Simulation summary

According to DFT (r2SCAN), silver copper manganese sulfide (AgCu₂MnS₄) [I-42m] has an electric field gradient Vzz at Mn of -2.02 ×10²¹ V/m², a Mn quadrupolar asymmetry parameter ηQ of 0.00, a Mn quadrupolar coupling magnitude of 16.1 MHz, a maximum manganese nuclear quadrupole resonance (NQR) frequency of 4.83 MHz, an electric field gradient Vzz at S of 1.47 ×10²¹ V/m² and a S quadrupolar asymmetry parameter ηQ of 0.30.
According to r²SCAN+rVV10, indium protactinium bromide (In₂PaBr₆) [P2₁/c] has an electric field gradient Vzz at In of -1.45 ×10²¹ V/m², an In quadrupolar asymmetry parameter ηQ of 0.49, an In quadrupolar coupling magnitude of 27.1 MHz and a maximum indium nuclear quadrupole resonance (NQR) frequency of 4.43 MHz.
According to DFT (r2SCAN), CsH₅Si [Imma] has an electric field gradient Vzz at Cs of 8.62 ×10²¹ V/m², a Cs quadrupolar asymmetry parameter ηQ of 0.37, a Cs quadrupolar coupling magnitude of 0.715 MHz, a maximum cesium nuclear quadrupole resonance (NQR) frequency of 0.151 MHz, an electric field gradient Vzz at Si of -2.30 ×10²¹ V/m² and a Si quadrupolar asymmetry parameter ηQ of 0.74.
At the r²SCAN+rVV10 level, TlSe-type In₀.₅Ga₀.₅Se shows an electric field gradient Vzz at In of -22.4 ×10²¹ V/m², an In quadrupolar asymmetry parameter ηQ of 0.00, an In quadrupolar coupling magnitude of 417 MHz, a maximum indium nuclear quadrupole resonance (NQR) frequency of 69.6 MHz, an electric field gradient Vzz at Ga of -0.26 ×10²¹ V/m² and a Ga quadrupolar asymmetry parameter ηQ of 0.00.
At the DFT (r2SCAN) level, CaNiRhGa2 [I-4m2] shows an electric field gradient Vzz at Ca of -2.24 ×10²¹ V/m², a Ca quadrupolar asymmetry parameter ηQ of 0.00, a Ca quadrupolar coupling magnitude of 2.21 MHz, a maximum calcium nuclear quadrupole resonance (NQR) frequency of 0.473 MHz, an electric field gradient Vzz at Ni of 0.22 ×10²¹ V/m² and a Ni quadrupolar asymmetry parameter ηQ of 0.00.
According to r²SCAN+rVV10, AsAuSe₄ [P-1] has an electric field gradient Vzz at As of -2.25 ×10²¹ V/m², an As quadrupolar asymmetry parameter ηQ of 0.52, an As quadrupolar coupling magnitude of 16.9 MHz and a maximum arsenic nuclear quadrupole resonance (NQR) frequency of 8.85 MHz.
At the DFT (r2SCAN) level, V6RuGa [Pm-3] shows an electric field gradient Vzz at V of -3.71 ×10²¹ V/m², a V quadrupolar asymmetry parameter ηQ of 0.36, a V quadrupolar coupling magnitude of 4.67 MHz, a maximum vanadium nuclear quadrupole resonance (NQR) frequency of 0.988 MHz, an electric field gradient Vzz at Ru of 0.00 ×10²¹ V/m² and an electric field gradient Vzz at Ga of 0.00 ×10²¹ V/m².
At the r²SCAN+U level, yttrium aluminum vanadium oxide (Y₂AlVO₆) [P2₁/c] shows an electric field gradient Vzz at Y of -6.81 ×10²¹ V/m², an Y quadrupolar asymmetry parameter ηQ of 0.10, an electric field gradient Vzz at Al of 0.56 ×10²¹ V/m², an Al quadrupolar asymmetry parameter ηQ of 0.70, an Al quadrupolar coupling magnitude of 1.97 MHz and a maximum aluminum nuclear quadrupole resonance (NQR) frequency of 0.547 MHz.
According to DFT (r2SCAN), lanthanum cobalt nickel silicide (La₂CoNi₃Si₄) [P-4m2] has an electric field gradient Vzz at La of -2.22 ×10²¹ V/m², a La quadrupolar asymmetry parameter ηQ of 0.43, a La quadrupolar coupling magnitude of 11.1 MHz, a maximum lanthanum nuclear quadrupole resonance (NQR) frequency of 2.33 MHz, an electric field gradient Vzz at Co of -3.71 ×10²¹ V/m² and a Co quadrupolar asymmetry parameter ηQ of 0.00.
According to DFT (r2SCAN), Hf4FeP [P4/mcc] has an electric field gradient Vzz at Hf of 7.03 ×10²¹ V/m², a Hf quadrupolar asymmetry parameter ηQ of 0.70, a Hf quadrupolar coupling magnitude of 573 MHz, a maximum hafnium nuclear quadrupole resonance (NQR) frequency of 116 MHz, an electric field gradient Vzz at Fe of -3.04 ×10²¹ V/m² and a Fe quadrupolar asymmetry parameter ηQ of 0.00.
According to r²SCAN+rVV10, Ba6Sn2NF [Fm-3m] has an electric field gradient Vzz at Ba of -7.03 ×10²¹ V/m², a Ba quadrupolar asymmetry parameter ηQ of 0.00, a Ba quadrupolar coupling magnitude of 40.1 MHz, a maximum barium nuclear quadrupole resonance (NQR) frequency of 20.1 MHz, an electric field gradient Vzz at Sn of 0.00 ×10²¹ V/m² and an electric field gradient Vzz at N of 0.00 ×10²¹ V/m².
At the DFT (r2SCAN) level, zinc fluoride (ZnF₂) [P4₂/nmc] shows an electric field gradient Vzz at Zn of 4.96 ×10²¹ V/m², a Zn quadrupolar asymmetry parameter ηQ of 0.00, a Zn quadrupolar coupling magnitude of 14.6 MHz, a maximum zinc nuclear quadrupole resonance (NQR) frequency of 4.39 MHz, an electric field gradient Vzz at F of 7.60 ×10²¹ V/m² and a F quadrupolar asymmetry parameter ηQ of 0.50.
According to DFT (r2SCAN), cobalt chromium selenide (CoCr₂Se₄) [C2/m] has an electric field gradient Vzz at Co of 6.51 ×10²¹ V/m², a Co quadrupolar asymmetry parameter ηQ of 0.78, a Co quadrupolar coupling magnitude of 66.1 MHz, a maximum cobalt nuclear quadrupole resonance (NQR) frequency of 13.2 MHz, an electric field gradient Vzz at Cr of -0.46 ×10²¹ V/m² and a Cr quadrupolar asymmetry parameter ηQ of 0.15.
At the r²SCAN+rVV10 level, Br₂F₁₀Ge [P2₁/c] shows an electric field gradient Vzz at Ge of -10.8 ×10²¹ V/m², a Ge quadrupolar asymmetry parameter ηQ of 0.06, a Ge quadrupolar coupling magnitude of 51.1 MHz, a maximum germanium nuclear quadrupole resonance (NQR) frequency of 8.51 MHz, an electric field gradient Vzz at Br of -158 ×10²¹ V/m² and a Br quadrupolar asymmetry parameter ηQ of 0.14.
At the DFT (r2SCAN) level, MgGa5 [Cmmm] shows an electric field gradient Vzz at Mg of -0.01 ×10²¹ V/m².
According to DFT (r2SCAN), the Mg-Pt-Al compound MgPt₄Al₃ [Pmma] has an electric field gradient Vzz at Mg of -0.41 ×10²¹ V/m², a Mg quadrupolar asymmetry parameter ηQ of 0.25, a Mg quadrupolar coupling magnitude of 1.97 MHz and a maximum magnesium nuclear quadrupole resonance (NQR) frequency of 0.584 MHz.
At the r²SCAN+rVV10 level, barium lead manganese selenide (BaPbMnSe₃) [Cmcm] shows an electric field gradient Vzz at Ba of -3.86 ×10²¹ V/m², a Ba quadrupolar asymmetry parameter ηQ of 0.28, a Ba quadrupolar coupling magnitude of 22.0 MHz, a maximum barium nuclear quadrupole resonance (NQR) frequency of 11.1 MHz, an electric field gradient Vzz at Pb of 4.04 ×10²¹ V/m² and a Pb quadrupolar asymmetry parameter ηQ of 0.31.
At the DFT (r2SCAN) level, strontium lutetium iridium oxide (Sr₃LuIrO₆) [R-3c] shows an electric field gradient Vzz at Sr of 3.89 ×10²¹ V/m², a Sr quadrupolar asymmetry parameter ηQ of 0.07, a Sr quadrupolar coupling magnitude of 28.7 MHz, a maximum strontium nuclear quadrupole resonance (NQR) frequency of 4.78 MHz, an electric field gradient Vzz at Lu of -35.1 ×10²¹ V/m² and a Lu quadrupolar asymmetry parameter ηQ of 0.00.
At the DFT (r2SCAN) level, lithium lead magnesium oxide (Li₂PbMgO₄) [I-4m2] shows an electric field gradient Vzz at Pb of -24.0 ×10²¹ V/m², a Pb quadrupolar asymmetry parameter ηQ of 0.00, an electric field gradient Vzz at Mg of -0.92 ×10²¹ V/m², a Mg quadrupolar asymmetry parameter ηQ of 0.00, a Mg quadrupolar coupling magnitude of 4.41 MHz and a maximum magnesium nuclear quadrupole resonance (NQR) frequency of 1.32 MHz.
At the DFT (r2SCAN) level, LaCeGeSi [Amm2] shows an electric field gradient Vzz at Ge of -10.9 ×10²¹ V/m², a Ge quadrupolar asymmetry parameter ηQ of 0.45, a Ge quadrupolar coupling magnitude of 51.6 MHz, a maximum germanium nuclear quadrupole resonance (NQR) frequency of 8.46 MHz, an electric field gradient Vzz at Si of -3.64 ×10²¹ V/m² and a Si quadrupolar asymmetry parameter ηQ of 0.72.
At the r²SCAN+rVV10 level, C₁₈H₁₅ISn [P-1] shows an electric field gradient Vzz at Sn of 31.9 ×10²¹ V/m², a Sn quadrupolar asymmetry parameter ηQ of 0.07, an electric field gradient Vzz at I of 59.1 ×10²¹ V/m², an I quadrupolar asymmetry parameter ηQ of 0.02, an I quadrupolar coupling magnitude of 983 MHz and a maximum iodine nuclear quadrupole resonance (NQR) frequency of 295 MHz.
At the DFT (r2SCAN) level, the Ni-Pt-Cu compound NiPt₂Cu₂ [C2/m] shows an electric field gradient Vzz at Ni of -2.24 ×10²¹ V/m², a Ni quadrupolar asymmetry parameter ηQ of 0.86, a Ni quadrupolar coupling magnitude of 8.78 MHz, a maximum nickel nuclear quadrupole resonance (NQR) frequency of 4.90 MHz, an electric field gradient Vzz at Cu of 1.14 ×10²¹ V/m² and a Cu quadrupolar asymmetry parameter ηQ of 0.03.
At the DFT (r2SCAN) level, the Y-Pd-Au compound YPd₂Au₆ [C2/m] shows an electric field gradient Vzz at Y of 0.97 ×10²¹ V/m², an Y quadrupolar asymmetry parameter ηQ of 0.73, an electric field gradient Vzz at Pd of -4.17 ×10²¹ V/m², a Pd quadrupolar asymmetry parameter ηQ of 0.36, a Pd quadrupolar coupling magnitude of 66.5 MHz and a maximum palladium nuclear quadrupole resonance (NQR) frequency of 19.5 MHz.
At the DFT (r2SCAN) level, lanthanum platinum silicide (LaPt₄Si₁₂) [Im-3] shows an electric field gradient Vzz at La of 0.00 ×10²¹ V/m², an electric field gradient Vzz at Si of 2.19 ×10²¹ V/m² and a Si quadrupolar asymmetry parameter ηQ of 0.98.
At the r²SCAN+rVV10 level, C₁₂H₈N₂O₆U [Cc] shows an electric field gradient Vzz at U of 105 ×10²¹ V/m² and a U quadrupolar asymmetry parameter ηQ of 0.22.
According to DFT (r2SCAN), GaAsO4 [C2221] has an electric field gradient Vzz at Ga of -2.45 ×10²¹ V/m², a Ga quadrupolar asymmetry parameter ηQ of 0.12, a Ga quadrupolar coupling magnitude of 10.1 MHz, a maximum gallium nuclear quadrupole resonance (NQR) frequency of 5.08 MHz, an electric field gradient Vzz at As of -1.53 ×10²¹ V/m² and an As quadrupolar asymmetry parameter ηQ of 0.56.
At the DFT (r2SCAN) level, sodium calcium aluminum phosphide (Na₃Ca₃AlP₄) [P6₃mc] shows an electric field gradient Vzz at Na of 1.28 ×10²¹ V/m², a Na quadrupolar asymmetry parameter ηQ of 0.94, a Na quadrupolar coupling magnitude of 3.21 MHz, a maximum sodium nuclear quadrupole resonance (NQR) frequency of 1.83 MHz, an electric field gradient Vzz at Ca of -1.29 ×10²¹ V/m² and a Ca quadrupolar asymmetry parameter ηQ of 0.66.
According to r²SCAN+rVV10, lithium radium phosphide (LiRaP) [Pnma] has an electric field gradient Vzz at Li of 0.33 ×10²¹ V/m², a Li quadrupolar asymmetry parameter ηQ of 0.13, a Li quadrupolar coupling magnitude of 0.315 MHz, a maximum lithium nuclear quadrupole resonance (NQR) frequency of 0.158 MHz, an electric field gradient Vzz at Ra of 13.4 ×10²¹ V/m² and a Ra quadrupolar asymmetry parameter ηQ of 0.40.
At the DFT (r2SCAN) level, CaSnB2S6 [R-3] shows an electric field gradient Vzz at Ca of -1.79 ×10²¹ V/m², a Ca quadrupolar asymmetry parameter ηQ of 0.00, a Ca quadrupolar coupling magnitude of 1.77 MHz, a maximum calcium nuclear quadrupole resonance (NQR) frequency of 0.379 MHz, an electric field gradient Vzz at Sn of -0.078 ×10²¹ V/m² and a Sn quadrupolar asymmetry parameter ηQ of 0.00.
At the DFT (r2SCAN) level, Mg2VPt3Sb3 [Cc] shows an electric field gradient Vzz at V of -0.69 ×10²¹ V/m², a V quadrupolar asymmetry parameter ηQ of 0.69, a V quadrupolar coupling magnitude of 0.868 MHz and a maximum vanadium nuclear quadrupole resonance (NQR) frequency of 0.177 MHz.
At the DFT (r2SCAN) level, AsCuGa₂Se₂ [I-4m2] shows an electric field gradient Vzz at Se of -19.4 ×10²¹ V/m² and a Se quadrupolar asymmetry parameter ηQ of 0.75.
At the r²SCAN+rVV10 level, calcium actinium tin nitride (Ca₂AcSnN) [P4/mmm] shows an electric field gradient Vzz at Ca of -7.50 ×10²¹ V/m², a Ca quadrupolar asymmetry parameter ηQ of 0.04, a Ca quadrupolar coupling magnitude of 7.40 MHz, a maximum calcium nuclear quadrupole resonance (NQR) frequency of 1.58 MHz, an electric field gradient Vzz at Ac of -52.2 ×10²¹ V/m² and an Ac quadrupolar asymmetry parameter ηQ of 0.00.